crystal  system  functional  remark  result
a free-standing (10-10) film of 6 cation layers cut from wurtzite (P63mc) AlN  3×2 cell, bare, doped with 1 Sc for Al per 92 Å² cell, dopants in the middle layers  PBEsol on r²SCAN+rVV10 geometries  not checked against measurements  solution energy (taking up rock-salt ScN and giving off wurtzite AlN) 1.248 eV per Sc; magnitude of the change on doping in the vacuum-level step 0.04 eV
heterobilayer with SnS2 on top of polar CuBiP2S6  polar layer strained into a √3×√3 on 1×1 coincidence cell at 30° rotation, its side without copper facing SnS2 and its dipole pointing the opposite way  r²SCAN+rVV10  not checked against measurements  valence band offset (SnS2's edge minus the polar layer's) -0.690 eV; valence band edge of SnS2 relative to the vacuum below the polar layer -6.790 eV; conduction band offset (SnS2's edge minus the polar layer's) -1.026 eV; conduction band edge of SnS2 relative to the vacuum below the polar layer -4.819 eV